Calculated properties

Q: What does DFT-r2SCAN give for the (10-10) surface of InAl11O17 [P63/mmc] (ending in In (out of InAl6O3) over half a plane of O, Al6O3 (out of InAl6O3) and 2 O)?
A: The γ_surf is 1.55 J m⁻².

Task: estimate the DFT-r2SCAN result for the (100) surface of Sc2RhCuGa4 [Amm2] (ending in half a plane of ScCu over Ga).
Answer: γ_surf 1.69 J m⁻²

Task: estimate the DFT-r2SCAN result for the BaY2S3 (10-10) surface [P-3m1] (terminated by a half-occupied layer of BaS, with YS beneath).
Answer: γ_surf 0.93 J m⁻²

Q: What does DFT-r2SCAN give for the (001) surface of Nb3P [P42/n] (ending in Nb (out of NbP) over P (out of NbP) and 2 Nb)?
A: The γ_surf is 2.43 J m⁻².

Task: estimate the r²SCAN+U result for a (0 0 1) slab of bonshtedtite (sodium iron carbonophosphate) (NaO-terminated, with C and O beneath).
Answer: γ_surf 0.68 J m⁻²

Task: estimate the r²SCAN+U result for the (001) surface of SrTi4O8 [P-1] (ending in half a plane of Sr over 3 O) (remark: The ionisation energy lies outside the usual range, so it may be wrong).
Answer: γ_surf 0.70 J m⁻²

Task: estimate the DFT-r2SCAN result for the Y6PtSe5 (1 3 1) surface [C2/m] (Y6PtSe5-terminated, with Y6PtSe5 beneath).
Answer: γ_surf 0.74 J m⁻²

Task: estimate the DFT-r2SCAN result for the SrMg5P4 (10-10) surface [P-3m1] (terminated by a half-occupied layer of SrMg, with Mg2P2 beneath).
Answer: γ_surf 0.96 J m⁻²

Q: What does DFT-r2SCAN give for the (110) surface of Fe5Ga2B2 [Cmce] (ending in half a plane of Fe over Fe and B)?
A: The γ_surf is 1.95 J m⁻².

Task: estimate the DFT-r2SCAN result for the MgB2S4O16 (2 0 -1) surface [C2/c] (terminated by 2 O, with O beneath).
Answer: γ_surf 0.40 J m⁻²

Task: estimate the DFT-r2SCAN result for a (10-11) slab of silver indium selenide (AgInSe2) [R-3m] (terminated by a half-occupied layer of Ag, with Se beneath).
Answer: γ_surf 0.25 J m⁻²

Q: What does r²SCAN+rVV10 give for a (0 0 1) slab of beryllium hypophosphite (Be(H2PO2)2) [P41212] (H-terminated, with P beneath)?
A: The γ_surf is 0.20 J m⁻².

Task: estimate the DFT-r2SCAN result for the ScPtGa2 (0 1 0) surface [Cmcm] (Sc-terminated, with 2 Ga beneath).
Answer: γ_surf 1.41 J m⁻²

Q: What does DFT-r2SCAN give for the Ga4SnO8 (7 1 -1) surface [C2/m] (Ga4SnO8-terminated, with Ga4SnO8 beneath)?
A: The γ_surf is 1.54 J m⁻².

Q: What does DFT-r2SCAN give for the (0001) surface of MgIr2 [P63/mmc] (ending in half a plane of Ir over Mg)?
A: The γ_surf is 2.21 J m⁻².

Q: What does DFT-r2SCAN give for the SmFeSi (0 0 1) surface [P4/nmm] (Sm-terminated, with Si beneath)?
A: The γ_surf is 0.70 J m⁻².

Task: estimate the r²SCAN+U result for the Ba4FeRuO8 (0 1 0) surface [Cmmm] (Ba2O2-terminated, with FeRuO4 beneath).
Answer: γ_surf 0.46 J m⁻²

Q: What does DFT-r2SCAN give for the (111) surface of YAg [Pm-3m] (ending in half a plane of Ag over Y)?
A: The γ_surf is 1.18 J m⁻².

Q: What does r²SCAN+rVV10 give for the cotunnite-type barium bromide chloride (1 0 1) surface (Br-terminated, with Ba beneath)?
A: The γ_surf is 0.43 J m⁻².

Q: What does DFT-r2SCAN give for the CuAu-type copper indium sulfide (0 0 1) surface (terminated by a half-occupied layer of Cu, with S beneath)?
A: The γ_surf is 0.33 J m⁻².

Task: estimate the r²SCAN+U result for a (2 0 1) slab of bonaccordite (Ni2FeO2(BO3)) (terminated by a half-occupied layer of Ni, with 5 O beneath).
Answer: γ_surf 1.16 J m⁻²

Task: estimate the DFT-r2SCAN result for the (010) surface of orthorhombic Cu2GeSe3 [Imm2] (ending in CuSe over GeSe).
Answer: γ_surf 0.33 J m⁻²

Q: What does DFT-r2SCAN give for the GdAg2Si2 (1 0 1) surface [I4/mmm] (terminated by a half-occupied layer of Gd, with Ag beneath)?
A: The γ_surf is 1.36 J m⁻².

Q: What does r²SCAN+U give for the (10-14) surface of BaCe(CO3)2F [R-3m] (ending in O over 2 O (out of CO2), half a plane of C, C (out of CO2), 2 O, F and O)?
A: The γ_surf is 0.60 J m⁻².